Computed values

- hcp-Ru STGB (11-21)[1-100] with Mg solute, area per solute atom of 0.84 nm²: DFT (r2SCAN) (remark: this method missed its lab check) solute segregation energy to the lowest-energy site from a substitutional site in bulk Ru (negative if bound) -0.61 eV